When cubic strontium stannate [Pm-3m] is calculated with DFT-PBE, the Poisson's ratio from the Hill-averaged bulk and shear moduli is 0.243, the isotropic aggregate VP is 6.558 km s⁻¹, the speed of sound (shear waves, polycrystal) is 3.819 km s⁻¹ and the θD from elastic constants is 525.9 K.